Simulation summary

## Cu(111) (clean) vs. a-SiO2 (4.1 OH nm⁻²), initial uptake of TiBr4 with no inhibitor, at 10 Pa precursor
transition-state theory on optB88-vdW//r2SCAN+rVV10 (no better than guessing on published processes) results
remark: r2SCAN+rVV10 missed its lab check on sticking probabilities; first steps on ideal surfaces, not a film's selectivity; one patch of a glass that a learned potential made; the limits are for a further step that takes 1 s or no time; the reference surface relaxed to a lower form; the slab has a lower form; this approach missed its lab check on selectivity; uptake on Cu(111) is rough; uptake on SiO2 is rough
lower limit of log10 of the uptake rate on Cu(111) over that on SiO2 (250 °C): -1.4
lower limit of log10 of the uptake rate on Cu(111) over that on SiO2 (400 °C): -3.6
lower limit of log10 of the uptake rate on Cu(111) over that on SiO2 (550 °C): -5.0
upper limit of log10 of the uptake rate on Cu(111) over that on SiO2 (250 °C): 2.7
upper limit of log10 of the uptake rate on Cu(111) over that on SiO2 (400 °C): 3.1
upper limit of log10 of the uptake rate on Cu(111) over that on SiO2 (550 °C): 3.4